1. wurtzite AlN, Li–H defect pair (Li_Al–H_i), charge +1, Cs symmetry, atom: the defect's Li, with 1 H, 4 N and 3 Al as neighbours: DFT-r2SCAN (remark: the ground state's spin is unsure) highest single-atom vibrational wavenumber with all other atoms frozen 518 cm-1, Einstein-oscillator wavenumber ν̃_E for one atom vibrating along its second-stiffest axis in an otherwise rigid lattice 474 cm-1, Einstein wavenumber along the softest principal axis (all other atoms fixed) 412 cm-1
2. 4H-SiC (space group P63mc), S on C's site next to a vacancy of C, 4H polytype, charge 0, C1 symmetry, atom: the defect's S, with 4 Si as neighbours: PBEsol at r²SCAN's lattice (remark: the structure may be metastable in r2SCAN) highest single-atom vibrational wavenumber with all other atoms frozen 407 cm-1
3. C (space group Fd-3m), B on C's site next to N on C's site, charge -1, Cs symmetry, atom: the defect's B, with 1 N and 3 C as neighbours: DFT-r2SCAN highest single-atom vibrational wavenumber with all other atoms frozen 1026 cm-1, Einstein-oscillator wavenumber ν̃_E for one atom vibrating along its second-stiffest axis in an otherwise rigid lattice 1010 cm-1, Einstein wavenumber along the softest principal axis (all other atoms fixed) 970 cm-1
4. monoclinic ZrO2, C–N defect pair (C_O–N_O), charge +1, at a 3-fold site of O, C1 symmetry, atom: the defect's C, with 1 N and 4 Zr as neighbours: DFT-r2SCAN highest single-atom vibrational wavenumber with all other atoms frozen 1156 cm-1, Einstein-oscillator wavenumber ν̃_E for one atom vibrating along its second-stiffest axis in an otherwise rigid lattice 473 cm-1, Einstein wavenumber along the softest principal axis (all other atoms fixed) 433 cm-1